Computed values

Mg2Au5P2 (space group P4/mmm) by PBEsol => lowest zone-centre optic mode frequency (negative when imaginary) -50.88 1/cm
beta-acetonitrile (C2H3N), at 3 GPa by G0W0+BSE => electron–hole binding energy of the lowest direct excitonic state 2.939 eV, first bright exciton energy E_X 7.016 eV, n_BSE(589 nm) 1.643
CuV3O8 (space group C2/m) by HSE06 (remark: doubtful) => theoretical minimum direct energy gap 2.618 eV, maximum site-projected spin moment 0.958 Bohr magnetons
Hf2Co3Ge (space group P63/mmc) by PBEsol => B_0 203 GPa
HfCr2N (space group Immm) by PBEsol (remark: doubtful) => theoretical energy band gap 0.00 eV
PbCdF4 (space group P4/mmm), at 5 GPa by r²SCAN => hole eff. mass (directional harmonic avg.) 2.223 m_0
CS2 (space group Pnma) by LDA (remark: doubtful: it includes the strain energy of another functional's geometry) => E_f 0.36 eV per atom
GaAl3P3As (space group R3m) by PBEsol => S-wave velocity of the polycrystalline material 3.796 km/s, Debye temperature (elastic) 456.0 K
Co3Ni2AgIn2 (space group R3m) by r²SCAN => N(E) within ~0.2 eV of E_F 0.736 states/eV per atom, spin polarisation near the Fermi level -60.06 %, maximum site-projected spin moment 1.840 Bohr magnetons
Mg2LaBiO6 (space group R3) by MACE-MPA-0 (machine-learned potential) => elastic modulus C44 50.00 GPa, Poisson's ratio (Voigt–Reuss–Hill average) 0.279, polycrystalline longitudinal elastic wave velocity v_l 5.240 km/s, S-wave velocity of the polycrystalline material 2.902 km/s, Debye temperature (elastic) 408.1 K
CuBSSe (space group Cc), at 4 GPa by M05-2X => theoretical energy band gap 4.73 eV
H4SnNI3 (space group R3) by PBEsol => hole eff. mass (directional harmonic avg.) 0.156 m_0